1. interstitial H near the SiO2/Si0.75Ge0.25(001) interface, with Si0.75Ge0.25 strained to match Si, 6.8 Å into Si0.75Ge0.25 from interface 2, bonded to 1 Ge + 1 Si at charge +1 and to 1 Si at charge -1: HSE06 (remark: one site in one model; a metastable level; its depth differs with its charge; this method missed its lab check) transition level above valence band of Si0.75Ge0.25 (0/-1) 0.29 eV, transition level below conduction band of Si0.75Ge0.25 (0/-1) 0.62 eV, transition level above valence band of amorphous SiO2 (0/-1) 4.70 eV, transition level below conduction band of amorphous SiO2 (0/-1) 2.77 eV
2. a Si dangling bond (backed by two Ge and one O) with added O near the interface of HfO2/SiO2 on Si0.75Ge0.25(001) strained to Si, 0.4 Å into the Si0.75Ge0.25 from interface 4, the lower (001) face of Si0.75Ge0.25 against SiO2: HSE06 (remark: one site in one model; one charge is only metastable; a lower structure may be missing; the passivant also bonds to other atoms; includes a wider rearrangement of the stack; this method missed its lab check) transition level above valence band of Si0.75Ge0.25 (+1/-1) -0.20 eV, transition level above valence band of Si0.75Ge0.25 (0/-1) -0.36 eV
3. a Si vacancy near the interface of pseudomorphic Si0.75Ge0.25 on Si(001), 7.6 Å into the Si0.75Ge0.25 from interface 1, at a site bonded to 1 Ge + 3 Si: r²SCAN (remark: one site in one model; the same calculation in HSE06 missed its lab check) transition level above valence band of Si0.75Ge0.25 (0/-1) 0.34 eV, transition level above valence band of Si0.75Ge0.25 (-1/-2) 0.54 eV